| crystal | space group | case | functional | WF [eV] |
|---|---|---|---|---|
| GaCu₂La₂ (100) surface | Immm, No. 71 | 8.6 Å thick film | r2SCAN+SOC | 3.08 |
| Al₅GaCo₆ (010) surface | Cmmm, No. 65 | 12.0 Å thick film | r2SCAN+rVV10 | 5.00 |
| Al₂NiIr₂Ru₃ | - | film with its surfaces parallel to the (110) planes, slab thickness of about 8 Å, indexed in the ordered cell, Al atoms nearest the surface replaced with Cu | hybrid DFT (HSE06) | 4.95 |
| Ga₃PdIr₂ (101) surface | P4/mmm, No. 123 | 11.2 Å thick film | hybrid DFT (HSE06) | 4.12 |
| IrY₃O (100) surface | Cmcm, No. 63 | 3.7 Å thick film | DFT (r2SCAN) | 2.85 |
| AlPt₂Ti (110) surface | P4/mmm, No. 123 | 8.0 Å thick film | r2SCAN+SOC | 4.59 |
| Zn₄Ag₃Rh (110) surface | P4/mmm, No. 123 | 10.8 Å thick film | hybrid DFT (HSE06) | 4.48 |
| SrAgIn2 | R-3m | (11-20) surface, 7.0 Å film | optPBE-vdW | 3.73 |
| NiAgCu4Al2 | R3m | (11-20) surface, 4.1 Å film | hybrid DFT (HSE06) | 4.40 |
| GaTi₃N (100) surface | P4/mbm, No. 127 | 14.1 Å thick film | r2SCAN+SOC | 2.65 |
| AuRhNb (110) surface | I4mm, No. 107 | 11.9 Å thick film | hybrid DFT (HSE06) | 4.92 |
| Ni₅SiSe₂ | - | 2D sheet | DFT (r2SCAN) | 4.79 |